Ca5Mg3C16 [Fmmm] by r2SCAN meta-GGA (remark: doubtful: the cell and its end members may not have kept one structure) -> mixing energy relative to MgC2 and CaC2 in the P42/mnm structure 15.24 meV atom⁻¹
Ca7MgC16 [Fmmm, No. 69] by HSE06 hybrid DFT (remark: doubtful: the cell and its end members may not have kept one structure) -> mixing energy relative to MgC2 and CaC2 in the P42/mnm structure 7.138 meV atom⁻¹
Ca3Mg5C16 [Fmmm, No. 69] by r2SCAN0 (remark: doubtful: it includes the strain energy of another functional's geometry) -> mixing energy relative to MgC2 and CaC2 in the P42/mnm structure 19.47 meV atom⁻¹